r²SCAN gives an excess Be atom in non-crystalline W4N (atom relaxed after insertion at the largest voids, unweighted mean over sites) (remark: a learned potential made the glass) a local magnetic moment of Be at the transition state of the lowest-barrier jump of 0 Bohr magnetons and a shortest interatomic distance to Be at the saddle point of the minimum-barrier jump of 1.83 angstrom.